First-principles data

| Compound | Space group | Case | Theory | Remark | Result |
|---|---|---|---|---|---|
| Li6Ti12Cu2B32Br | R-3m | (0001) surface | r2SCAN | - | surface energy σ 0.23 J m⁻² |
| monoclinic GeNbO3F | P2_1/c | - | r²SCAN+rVV10 | - | volume per atom 13.7 A^3/atom |
| TiTa11WSi3B14 | Pmmn | - | r2SCAN | - | modulus of rigidity (G) 223 GPa; E-modulus 531 GPa |
| tetragonal calcium thorium antimonide CaThSb2 | P4/mmm | - | r2SCAN | - | formation energy -1.17 eV/atom |
| orthorhombic beryllium gallium selenide BeGa2Se4 | Pmn2_1 | - | r²SCAN+rVV10 | - | volume per atom 22.3 A^3/atom |
| Mg2Ni2Ta2O9 | P-3c1 | gap: HSE06, wavelength: 589, thickness: 500 | r²SCAN+U with independent particles and HSE06's gap, where absorption reaches 1 per μm | - | photon energy at which the absorption coefficient reaches 1 μm⁻¹ 5.10 eV |
| tetragonal lanthanum silver aluminum boride La2AgAlB9 | I4/mmm | - | r2SCAN | - | ρ_calc 5.27 g/cm3; energy relative to competing phases 31 meV atom⁻¹; cohesive energy per atom 5.94 eV/atom; Fermi-level density of states 0.15 per eV per atom |
| monoclinic SrCaMgTeO6(011) | Pc | - | r2SCAN | - | surface energy σ 1.39 J m⁻² |
| orthorhombic dysprosium aluminum carbide DyAl3C3(001) | Pnma | - | r²SCAN+rVV10 | - | surface energy σ 1.94 J m⁻² |
| cubic calcium zirconium oxide Ca6ZrO8(311) | Fm-3m | - | r2SCAN | - | surface energy σ 1.42 J m⁻² |
| Lu8Si4O19(O2) | P1 | - | DD-r²SCANH with spin-orbit coupling | - | calculated electronic band gap 7.61 eV |
| Hf8Cu5Pb2 | P4/mmm | (001) surface | r2SCAN | on (001), next to Pb | kinetic barrier to dissociative adsorption of H2 gas with the r2SCAN meta-GGA 1.67 eV; energy of dissociatively adsorbed H2 with adjacent fragments, using the r²SCAN functional 1.36 eV; DFT-r2SCAN transition-state energy for bond cleavage in H2 1.67 eV |